Computed values

gaseous WBr4S in the saturated vapor over solid W2Br8S2, molecular crystal, space group P21/c, 2 formula units per primitive cell by r2SCAN-D4//rev-vdW-DF2 (remark: the same calculation in rev-vdW-DF2 missed its lab check on differences between like compounds; melting and decomposition are ignored; the crystal's vibrations may need more k-points) -> mole fraction (at the temperature where the vapor pressure is 1 Torr) 1
F-covered amorphous HfO2 (6.7 F atoms/nm²), reaction Hf(Me2amd)* + 3 F* → Hf vacancy + HfF3(Me2amd)(g) (Me2amd = N,N'-dimethylacetamidinate) at a top Hf atom (originally bonded to 5 F and 1 O), 1.19 nm² cell by r2SCAN+rVV10 (remark: not checked against measurements; one patch of a glass that a learned potential made; the surface is metastable, as it has a lower form) -> desorption energy of the etch product 4.45 eV
Ru (P63/mmc), step along [0001] on the (10-10) surface, unreconstructed, terrace ending in a close pair of planes, one layer high, from the vicinal (2-1-10) surface with terraces 4.0 Å wide, second lowest-energy edge termination in PBEsol, whose least coordinated atom is Ru with 5 neighbours, mean over the Ru atoms with 9 neighbours within 3.15 Å by PBEsol -> outward displacement from the bulk site (normal to the vicinal surface) 0.01 Å, mean change in its bond lengths from the bulk -0.1 %, centre of its occupied d states (relative to the Fermi level) -2.91 eV
alpha-quartz GeO2, N incorporated on the O sublattice (N_O), charge +1, spin 1, about C1 symmetry, nucleus: O with 2 Ge at 1.74 to 1.75 Å, 3.16 Å from the atom with the most spin by HSE06 (remark: a lower, rearranged state exists) -> principal ¹⁷O hyperfine value (smallest in size) -1.42 MHz, principal ¹⁷O hyperfine value (middle in size) -1.49 MHz, principal ¹⁷O hyperfine value (largest in size) -4.66 MHz, core-polarization part of the isotropic ¹⁷O hyperfine coupling 0.63 MHz
an adlayer of CH on Si/Ti-terminated Ti5Si3(0001), 1.44 nm² cell by rev-vdW-DF2 (remark: the surface itself rearranges; the program warned about an electronic state) -> work function (9.7 per nm²) 3.79 eV, mean Bader charge per adsorbate (9.7 per nm²) -1.56 e
gas-phase dissociation Ti(C5Me5)(OMe)3⁺ → Ti(C5Me5)(OMe)2 + OCH3⁺ (rearranged) by ωB97M-V//ωB97X-D3(BJ) (remark: not checked against measurements) -> dissociation energy at 0 K 3.62 eV
hydroxylated m-ZrO2(-111) with 4.5 × 10¹⁴ bridging OH/cm², tetrakis(dimethylamido)hafnium adsorbed on a full inhibitor layer of butanal (bound by butanal + H* → C4H9O*; 3.0 per nm²), 1.33 nm² cell by transition-state theory on rev-vdW-DF2//r2SCAN+rVV10 (remark: not checked against measurements; with estimated vibrations) -> log10 of the rate constant of molecular desorption in s⁻¹ (150 °C) 12.5
Si, S–Sn defect pair (S_Si–Sn_Si), net spin 0 μB at charge +2 and 1 μB at charge +1 by HISS (remark: such values missed their lab check) -> relaxation energy (charge +2, from the geometry of charge +1) 0.04 eV, Huang Rhys factor (charge +2, from the geometry of charge +1) 1.3, effective phonon energy (charge +2, along the +2/+1 configuration coordinate) 27 meV, relaxation energy (charge +1, from the geometry of charge +2) 0.03 eV, Huang Rhys factor (charge +1, from the geometry of charge +2) 1.2, effective phonon energy (charge +1, along the +2/+1 configuration coordinate) 25 meV
β-ZrF4(100), reaction Zr(hfac)* + 3 F* → Zr vacancy + ZrF3(hfac)(g) at a top Zr atom (originally bonded to 6 F), 1.54 nm² cell by ωB97M-V//r2SCAN+rVV10 (remark: not checked against measurements) -> desorption energy of the etch product 4.11 eV
Ge (No. 227), ordered alloy formed by replacing 1 out of every 2 Ge atoms with Sn, neutral GeSn cell of symmetry F-43m, in shear on (111) along [11-2], other stresses relaxed by r²SCAN -> volume change (at 21% shear strain) -0.9 %, volume change (at 24.5% shear strain) -1.4 %, volume change (at 28% shear strain) -2.0 %, volume change (at 31.5% shear strain) -2.7 %
2D In2Se3 (monolayer, structure type α-In2Se3), uniform polarization reversal at fixed lattice by PBEsol (remark: not checked against measurements) -> switching barrier 40.67 meV per 5-atom cell
unimolecular decomposition of TiClBr(g) to TiBr(g) and Cl(g) by PBE0-D3(BJ)//ωB97X-D3(BJ) (remark: not checked against measurements) -> bond dissociation energy at 0 K 4.93 eV
single Ti adatom on clean AlN(10-10) by PBEsol (remark: the same calculation in r2SCAN+rVV10 missed its lab check on barriers; the adatom is metastable, as it's lower once it enters or rearranges the surface; assumes that the spin changes freely along the path) -> hopping diffusion barrier in the easiest direction 0.969 eV, hopping diffusion barrier in the second easiest direction 2.856 eV
low-density non-crystalline InGaZnO4 (mass density 4.75 g/cm³), O atom (of a hydroxyl; neighbours In at 2.06 Å (which has 4 O), In at 2.30 Å (5 O); H at 0.968 Å; 0.97 Å from the defect) at interstitial H (charge +1; as a hydroxyl; nearest metals In at 2.6 Å, In at 2.6 Å, Zn at 3.7 Å, Zn at 3.7 Å and Zn at 3.8 Å), 1 eV broadening, energy scale calibrated to ZnO's measured peak by r2SCAN with a full core hole (remark: not checked against measurements; a learned potential made the glass) -> peak cross-section of the O K-edge absorption (1st of 3 peaks) 1.52 Mb, peak cross-section of the O K-edge absorption (2nd of 3 peaks) 0.75 Mb, peak cross-section of the O K-edge absorption (3rd of 3 peaks) 0.53 Mb
an O vacancy in amorphous In-Ga-Zn oxide (In:Ga:Zn = 1:1:4), Fermi level at the conduction band minimum, against ½O2 by HSE06 (relaxed in HSE06) (remark: a learned potential made the glass; not checked against measurements) -> standard deviation over samples of the lowest formation energy plus long-range migration barrier (charge +2) 0.16 eV
gaseous [NbH5]2 by PBE0-D3(BJ) -> shortest Nb-H distance (centre to ligand) 1.728 Å, longest Nb-H distance (centre to ligand) 1.968 Å, intrinsic atomic orbital charge on the central Nb 0.86 e, Bader charge on the central Nb 1.89 e, distance between the two central atoms 2.855 Å